DFT results

SrNi12 (I4/mmm) | r2SCAN meta-GGA | enthalpy of formation 0.06 eV/atom
U2Ir2SnGe3 (Immm) | GGA-PBE | enthalpy of formation -0.40 eV/atom
W2O3Cl4 (C2/m) | r²SCAN+rVV10 | enthalpy of formation -1.66 eV/atom
SrZn2 (I4/mmm) | r2SCAN meta-GGA | enthalpy of formation -0.23 eV/atom